Computed values

compound & symmetry & case & functional & remark & result \\
\hline
4H-silicon carbide & P6$_3$mc, hexagonal & $\mathrm{H_{i}}$ center, 4H host, defect with charge -1 and trigonal C3v symmetry & RPBE at r²SCAN's lattice & - & ⟨d(H–Si)⟩ (defect H, 4 neighbors, 96-site cell, 1 k-point) 1.813 Å \\
rutile TiO2 with 1 Ge for Ti in 8 formula units & - & (110) film at 0% biaxial strain, space group C2/m, the ideal rutile cell's axes a ≤ b & r²SCAN+rVV10 & this method missed its lab check; for one orientation of the dopants; r2SCAN+rVV10 missed a lab check of how strain shifts anatase's soft mode; undoped rutile TiO2 comes out much too soft & ω$_{soft}$ (E ∥ a) 81 cm-1; soft-mode frequency along the b axis 81 cm-1; c-axis soft-mode frequency 109 cm-1; relative weight of the soft mode in the phonon part of the permittivity (E ∥ a) 0.23; ratio of the soft-mode dielectric strength to the ionic permittivity along b 0.23; proportion of the ionic dielectric response along c arising from the soft phonon 0.45 \\
SiCl2CH3(ads) → SiClCH3(ads) + Cl(ads) on Si-terminated tetragonal WSi2(112) & - & - & RPBE//rev-vdW-DF2 & no saddle, as the path falls straight to the products & E$_a$ along the proposed path (from the adsorbed reactant) 0.58 eV \\
Ru(0001) (clean surface) & - & reaction HfCl4 → HfCl3* + Cl* at a full inhibitor layer of ethanol (bound by EtOH → C2H5O* + ½ H2; 5.7 per nm²), less one molecule per cell,, at a gas pressure of 10 Pa, in a 1.57 nm² simulation cell & transition-state theory on rev-vdW-DF2//r²SCAN+rVV10 & not checked against measurements; a higher saddle may lie on the way; an unconfirmed saddle; the inhibitors move aside, over an unknown barrier; with estimated vibrations & log10(net TOF / s⁻¹) at 150 °C, without competing reactions 4.1; log10(net TOF / s⁻¹) at 250 °C, without competing reactions 4.0; log10(net TOF / s⁻¹) at 350 °C, without competing reactions 3.8 \\
V_N near the Al$_2$O$_3$/GaN(0001) interface & - & 0.9 Å into the GaN from interface 2 (N-face (000$\bar{1}$) GaN against Al$_2$O$_3$), site bonded to 1 Al + 3 Ga & DFT-HSE06 & one site in one model; one charge is only metastable; this method missed its lab check & vertical trap level above E$_V$ of GaN, charge state +1 → 0 3.91 eV; relaxation energy after the vertical transition from charge +1 to 0 0.48 eV; vertical trap level above E$_V$ of GaN, charge state 0 → +1 2.71 eV; relaxation energy after the vertical transition from charge 0 to +1 0.72 eV; configuration coordinate displacement ΔQ for the +1/0 transition 2.5 amu^½ Å \\
In-Ga-Zn oxide (amorphous, 10:1:1 metal atomic ratio) & - & O atom (bonded to 4 In; 2.65 Å from the defect) at an O vacancy holding one H (charge -1; as H on metal; the missing O was bonded to 3 In; nearest metals In at 2.1 Å, In at 2.2 Å, In at 2.3 Å, In at 2.6 Å and In at 3.6 Å) & DFT-r2SCAN & not checked against measurements; a learned potential made the glass; it may ionize in a larger cell; metals trap two of the electrons, and in HSE06 such forms are almost never as stable as charge +1; without the cell's charged background, about 0.2 eV higher per unit of positive charge; with the core hole its sign may differ & initial-state O 1s core-level shift (CLS) from the mean O binding energy in the defect-free film 0.26 eV; initial-state O 1s core-level shift (CLS) from the same atom's binding energy in the pristine structure 0.04 eV \\
La-Cu-Al compound LaCuAl$_3$ & I4mm, tetragonal & r2SCAN-relaxed structure & LAK + Boltzmann transport with a constant mean free path & the same calculation in r2SCAN missed its lab check & apparent charge-carrier density from the modulus of the mean Hall constant at 295 K 1.48 ×10²² cm⁻³; μ$_H$(295 K) per nm of mean free path 2.08 cm²/Vs \\
gas-phase dissociative electron attachment e⁻ + HfCp2F → HfCpF⁻ + Cp & - & - & r²SCAN-D4//ωB97X-D3(BJ) & not checked against measurements & thermochemical threshold E$_{th}$(0 K) 3.94 eV \\
gaseous BCl3(NH3) & - & - & PBE0-D3(BJ) & - & molecular dipole moment 5.99 D; HOMO level -8.08 eV; computed E$_{LUMO}$ − E$_{HOMO}$ 7.05 eV; E$_{ZPE}$ 128.0 kJ/mol; S⦵(298 K) 331 J/(mol K); harmonic IR peak position of the most intense band 987 cm-1 \\
polar orthorhombic (Pca21) HfO$_2$ with Ti on 6.25% of the cation sites & - & ε$_{biax}$ = -3%, (001) film, one Hf$_{30}$Ti$_2$O$_{64}$ SQS, monodomain, axes: 1 long, 3 along P (P = 0 in fluorite) & DFT-PBEsol & not checked against measurements & stiffness matrix element C11 486 GPa; stiffness matrix element C22 403 GPa; stiffness matrix element C33 431 GPa; stiffness matrix element C23 164 GPa; stiffness matrix element C13 153 GPa; stiffness matrix element C12 220 GPa \\
vanadium nitride (VN) & P$\bar{6}$m2, hexagonal & Co hopping between interstitial positions & HSE06 on r²SCAN geometries & not checked against measurements; a hybrid on so coarse a k-mesh is unreliable in a metal & migration barrier in all three dimensions 2.55 eV \\
Zr-Cu-Ag compound ZrCu$_4$Ag & F$\bar{4}$3m, cubic & r2SCAN-relaxed structure & r²SCAN + SOC + Boltzmann transport with a constant mean free path & not checked against measurements & transverse orbital magnetoresistance Δρ/ρ at Bλ = 100 T nm (averaged over three axes) 0.80 %; transverse orbital magnetoresistance Δρ/ρ at Bλ = 1000 T nm (averaged over three axes) 29 %; orbital contribution to the longitudinal magnetoresistance at Bλ = 100 T nm, averaged over x, y and z 0.47 %; orbital contribution to the longitudinal magnetoresistance at Bλ = 1000 T nm, averaged over x, y and z 10 % \\
reaction TiCpCl2* + AlH(CH3)2Cl* → Ti(CH3)CpCl2* + AlH(CH3)Cl* on Al-terminated Al3Ti(110) & - & - & harmonic transition-state theory on rev-vdW-DF2 & this method missed its lab check on barriers; a much lower path may exist & log10 of the forward rate constant in s⁻¹ at 200 °C, per site at unit coverages -8.7; log10 of the forward rate constant in s⁻¹ at 300 °C, per site at unit coverages -4.9; log10 of the forward rate constant in s⁻¹ at 400 °C, per site at unit coverages -2.3; log10(k$_{rev}$/s⁻¹) at 300 °C, per site at unit coverages 0.0 \\
reaction HCl* → Cl* + H* on Si-terminated tetragonal MoSi2(112) precovered with 8.1 Cl per nm² & - & periodic surface cell of 1.24 square nanometres & r²SCAN+rVV10//rev-vdW-DF2 & the same calculation in rev-vdW-DF2 missed its lab check on clean surfaces' barriers; the surface itself rearranges; the layer rearranges into a lower form than its reference; the layer has a lower arrangement that the search missed; counts from the reactant's rearranged layer; the top may be too high, as its layer is in a higher form than the reactant's; may include a further rebuilding of the surface & activation energy (E$_a$) relative to the adsorbed reactant state 0.73 eV \\
bare W(110) slab & - & surface W atom (bonded to H and 10 W; level with the adsorbate-free surface's top heavy atom; one of 2 alike) beside reacted NH2 (split into NH (on W) and H (on W)), 0.88 nm⁻² coverage & RPBE ΔSCF on r²SCAN+rVV10 geometries & its lab check passed, but had no case like this; other products may be lower & Fermi-referenced W 4f7/2 XPS binding energy calibrated to a single measured peak 31.22 eV; XPS chemical shift of W 4f7/2 from the substrate component -0.17 eV \\
Mo adatom on free-standing 1T-phase PtSe$_2$ monolayer with a single Pt monovacancy & - & - & r²SCAN+rVV10 & not checked against measurements; a trap on the path costs more to leave; leaving the opening costs more & E$_a$ for penetration of the sheet from above, from the landing site 0.29 eV; crossing barrier from the lower face to the upper face, with the landed adatom as initial state 3.17 eV \\
hydroxylated monoclinic HfO2(-111), with 2.3 terminal OH and 2.3 bridging OH per nm² & - & band of the bend of OH bonded to two Hf (mixed with the Hf-O stretch of OH bonded to two Hf; the 4th highest in wavenumber of 5 such; one mode per cell) at the reacting site after the step O-H* + HfBr4 → O-HfBr3* + HBr, 1.3 nm² cell & r²SCAN+rVV10 & such values missed their lab check in r2SCAN+rVV10; the product may have lower forms; less sure, as it couples to atoms that were held & harmonic vibrational wavenumber ν̃ 607 cm-1 \\
the gas-phase ion-pair formation e⁻ + C4H2 → CHCC⁺ + CH⁻ + e⁻ & - & parent molecule: butadiyne & PBE0-D3(BJ)//ωB97X-D3(BJ) & not checked against measurements & thermochemical threshold E$_{th}$(0 K) 16.82 eV \\
am-Al$_2$O$_3$ with a surface F concentration of 7.2 at./nm² & - & F atom (bonded to 3 Al of the surface) of reacted HF (split into F (on Al) and H (on O)), 0.90 nm⁻² coverage & r²SCAN on r²SCAN+rVV10 geometries & one small patch, and a learned potential made the glass; the surface is metastable, as it has a lower form; other products may be lower & Bader effective charge of fluorine in the ground state -0.91 e; Bader charge on F in the core-hole state, including the charge of the hole -0.11 e; extra electrons in the adsorbate's Bader volumes with the core hole relative to the ground state (overestimate of charge transfer) 0.19 \\
the aqueous cleavage of the Ga-O bond of Ga(OH)2(H2O)-OZn(OH)(H2O)2 (a cluster model of an oxide of In, Ga, Zn or Sn, such as IGZO or ITO) by H2O2 (keeping its O-O bond) & - & 3 further explicit waters, etchant at 1 mol/L, a path on which the metal first binds the new group & r²SCAN-D4/SMD//B3LYP-D4 & this method missed its lab check; includes the metal's uptake of water; the metal may hold too few waters; forms with a further bridge, which can be much lower, were left out & Gibbs free energy of the reactant complex relative to the separated reactants at 25 °C -13.9 kJ/mol; free energy of TS1 (Ga–O formation with H transfer) relative to the isolated reactants at 25 °C 11.8 kJ/mol; free energy at 25 °C of the intermediate with the bond unbroken and a new non-aqua ligand on the metal centre, relative to the isolated reactants -6.9 kJ/mol; G(TS2) − G(separated reactants) for the Ga–O bond-breaking step at 25 °C 36.8 kJ/mol; Gibbs free energy of the product complex relative to the separated reactants at 25 °C -2.8 kJ/mol \\
V_N near the interfaces of Si$_3$N$_4$ on polar-terminated GaN & - & 0.8 Å into the GaN from interface 2, the N face, (000-1), of GaN against Si3N4, total charge +2, reaction: H in the N vacancy → the vacancy + H on a nearby anion & HISS + transition-state theory with a kT/h prefactor & one path at one site in one model; not checked against measurements & log10(k$_f$/s⁻¹) with zero-point energy correction at 125 °C -13.1; log10(k$_f$/s⁻¹) with zero-point energy correction at 400 °C -2.2; common logarithm of the zero-point-corrected back-reaction rate in s⁻¹ at 125 °C -32.1; common logarithm of the zero-point-corrected back-reaction rate in s⁻¹ at 400 °C -13.5 \\
hydrogenated amorphous silicon carbonitride (a-SiCN:H, 21 at.% H, Si$_{46}$N$_{32}$C$_{26}$H$_{28}$ cell) & - & reaction Si-H + H2O → Si-OH + H2 of one molecule with one Si-H bond, one typical bond, r(Si–H) = 1.48 Å, CN(attacked Si) = 1 H + 1 N + 2 C, CN(leaving H) = 1 Si & PBE0-D3(BJ) on r²SCAN+rVV10 geometries & not checked against measurements; the glass is a bond-switching model; this glass's gap and easiest reactions may be those of defects & E(pre-reaction complex) − E(empty glass) − E(free molecule) -0.49 eV \\
reaction Ti(NH3)(Cp)* → Ti(NH3)* + (Cp)* on N/Ti-terminated TiN(100) & - & - & r²SCAN+rVV10//rev-vdW-DF2 & this method puts whole depositions too far uphill & reaction energy for separately adsorbed reactants and products 1.84 eV \\
amorphous InZnO_x (In/Zn = 1/3) & - & O atom (bonded to 3 In and 1 Zn at 1.98 to 2.19 Å), defect-free quenched configuration #2 & DFT-r2SCAN & such values missed their lab check; a learned potential made the glass & electric quadrupole coupling constant C_Q of the O-17 nucleus -1.40 MHz; EFG asymmetry parameter η 0.79 \\